Task: estimate the DFT-r2SCAN result for C-doped Co at 750 K.
Answer: GB segregation free energy -0.913 eV, segregation energy at the most favorable site -1.055 eV and volume misfit of the solute atom 4.664 Å^3

Q: What does r2SCAN with HSE06 band edges give for HfSn on SiO₂ (remark: a learned potential made the glass; doubtful)?
A: The p-type Schottky barrier height is 4.871 eV.

Task: estimate the r2SCAN+rVV10 with HSE06 band edges result for Pm-3m LaSn3(110) on Pnma YScO3(001) (remark: this method failed a lab check: a barrier's change between two metals on one substrate).
Answer: n-type Schottky barrier height 2.50 eV and p-type Schottky barrier height 3.80 eV

Q: What does r2SCAN+rVV10 give for an orthorhombic TiGe₂ (001)/trigonal SiO₂ (01-11) stack?
A: The shortest nearest-neighbour distance across the interface is 1.85 angstrom and the interface dipole barrier is -0.56 eV.